First-principles data

Compound & Symmetry & Case & Theory & Specific surface energy [J/m^2] \\
\hline
TaW6 & I4/mmm, No. 139 & (100) surface, thickness t = 7.9 Å & PET-OMAD-S (machine-learned potential) & 4.1 \\